Calculated properties

Mn at the (20-21)[1-210] symmetric tilt grain boundary in hcp Ru, substituting for Ru, 1.39 solute atoms per nm²
functional: PBEsol + Landauer transport
remark: the same calculation in r2SCAN missed its lab check on pure metals' clean boundaries; what a magnetic solute adds depends strongly on the functional; may not be converged
spin-up resistance-area product: 1.01 fΩ m²
specific resistance, ↓ spin channel only: 1.11 fΩ m²

Σ7 (0001) twist grain boundary in hcp Ti
functional: PBEsol + Landauer transport
remark: the same calculation in r2SCAN missed its lab check; its magnetic state is unsure
spin-up resistance-area product: 3.89 fΩ m²
specific resistance, ↓ spin channel only: 3.89 fΩ m²

NiAl bicrystal (CsCl structure type) with Al atoms replaced by Mn at its Σ9 (221)[1-10] symmetric tilt boundary, GB solute coverage = 4.06 atoms nm⁻²
functional: PBEsol + Landauer transport
remark: the same calculation in r2SCAN missed its lab check on pure metals' clean boundaries; a lower structure may exist; the functionals differ widely on the added resistance; what a magnetic solute adds depends strongly on the functional; may not be converged
spin-up resistance-area product: 2.31 fΩ m²
specific resistance, ↓ spin channel only: 2.50 fΩ m²

substitutional Mn on the Co sublattice at the Σ3 (112)[1-10] symmetric tilt boundary in fluorite CoSi₂, GB solute coverage = 0.96 atoms nm⁻²
functional: LDA + Landauer transport
remark: the same calculation in r2SCAN missed its lab check on pure metals' clean boundaries; what a magnetic solute adds depends strongly on the functional; may not be converged
spin-up resistance-area product: 3.51 fΩ m²
specific resistance, ↓ spin channel only: 3.39 fΩ m²

cobalt at the symmetric [1-10] tilt boundary Σ3 (112) of fcc copper, substitutional at Cu site, 1.6 solute atoms/nm²
functional: r2SCAN + Landauer transport
remark: this method missed its lab check on pure metals' clean boundaries; the solute hardly binds there; the solute's site lies off the boundary plane; the functionals differ widely on the added resistance; what a magnetic solute adds depends strongly on the functional; may not be converged
spin-up resistance-area product: 0.211 fΩ m²
specific resistance, ↓ spin channel only: 0.329 fΩ m²

Mn replacing Ti at the (131) twin boundary of C54-type TiSi₂, areal solute density 2.74 atoms/nm², lattice parameters ordered a < b < c
functional: PBEsol + Landauer transport
remark: the same calculation in r2SCAN missed its lab check on pure metals' clean boundaries; the functionals differ widely on the added resistance; what a magnetic solute adds depends strongly on the functional; the functionals differ on the solute's moment; may not be converged; its magnetic state is unsure
spin-up resistance-area product: 4.74 fΩ m²
specific resistance, ↓ spin channel only: 4.74 fΩ m²

RuAl bicrystal (CsCl structure type) with Al atoms replaced by Co at its Σ9 (221)[1-10] symmetric tilt boundary, GB solute coverage = 3.75 atoms nm⁻²
functional: PBEsol + Landauer transport
remark: the same calculation in r2SCAN missed its lab check on pure metals' clean boundaries; what a magnetic solute adds depends strongly on the functional; may not be converged
spin-up resistance-area product: 2.24 fΩ m²
specific resistance, ↓ spin channel only: 2.44 fΩ m²